First-principles data

[r2SCAN] YNiIn2 in Cmcm: net moment = 0.00 μB per atom
[PBE] Ta5B2P in I4/mcm: energy of formation = -0.76 eV per atom
[r2SCAN+U] Co2F7 in C2/c: volume = 13.3 Å³ per atom
[r2SCAN+U] CoWCl5 in Cmme: energy of formation = -1.01 eV per atom
[the learned potential PET-MAD] Na4SnO4 (sodium orthostannate) in I-4: height above the crystal of the lowest other structure found, as a learned potential alone relaxes both = -72 meV per atom
[r2SCAN] Mn2In2O7 in Fd-3m: net moment = 0.55 μB per atom
[rev-vdW-DF2] LiCa2Pt3 in R-3m: density = 10.27 g/cm³, energy above competing phases = -50 meV/atom, states at Fermi level = 0.48 per eV per atom
[PET-OMAD, anharmonic (SCPH), at 300 K, on a structure that the potential relaxed and DFT didn't] CsRbSn2I6 in Fm-3m, temperature: 300: volume at 300 K by SCPH in a learned potential = 47.07 Å³ per atom
[r2SCAN+rVV10] SrHgTe2 in C2/m: net moment = 0.00 μB per atom
[r2SCAN] Sc2NiPt in Fm-3m: volume = 16.7 Å³ per atom
[r2SCAN] Tm4SiN3 in P6_3/mmc: energy of formation = -1.71 eV per atom
[r2SCAN] NiAs-type titanium monoantimonide: density = 6.39 g/cm³, energy above competing phases = -53 meV/atom, cohesive energy = 4.18 eV/atom, states at Fermi level = 0.83 per eV per atom
[r2SCAN] GaSe (gallium(II) selenide) in C2/m: electronic permittivity by r2SCAN = 6.20 [measured: GaSe (phase not stated): electronic permittivity 6.55]
[r2SCAN+rVV10] NaCrSe2 in R-3m: energy of formation = -1.10 eV per atom
[r2SCAN] Li5AuO4 in I-4: density = 5.09 g/cm³, cohesive energy = 3.88 eV/atom
[r2SCAN] CuMnVO5 in C2/c: density = 4.53 g/cm³, cohesive energy = 5.16 eV/atom, states at Fermi level = 0.229 per eV per atom
[r2SCAN] BaNbF7 in R3: energy of formation = -3.74 eV per atom
[PBEsol+DMFT at 600 K with U = 5.6 eV and a fixed double counting, paramagnetic] Ti3O2F5 in Immm, u: 5.6, double counting: fixed, kelvin: 600: paramagnet's gap by DMFT = 0.0 eV, mass enhancement by DMFT = 2.2, electronic heat capacity coefficient γ by DMFT, per formula unit = 38.6 mJ/(mol K²), paramagnet's largest lasting local moment along one axis by DMFT = 0.5 μB, largest instantaneous local moment along one axis by DMFT = 1.33 μB
[r2SCAN] SrMnPF in P4/nmm: density = 4.37 g/cm³, energy above competing phases = -58 meV/atom, cohesive energy = 4.58 eV/atom
[r2SCAN+rVV10] RbBi2F7 in C2: density = 6.40 g/cm³, energy above competing phases = 47 meV/atom, cohesive energy = 3.94 eV/atom
[PBE] Sc3Ti2Si3 in P6_3/mcm: energy of formation = -0.76 eV per atom
[r2SCAN] BaMgSi in Cmc21: density = 3.68 g/cm³, energy above competing phases = 100 meV/atom, cohesive energy = 3.18 eV/atom [measured: BaMgSi (anti-PbFCl type, P4/nmm): density 3.76 g/cm³ (from cell volume, X-ray)]
[r2SCAN] W2NiIr4Ga in P4/mmm: shear modulus = 155 GPa, Young's modulus = 396 GPa
[PBEsol] Cr3GeN in P-421m: energy of formation = -0.36 eV per atom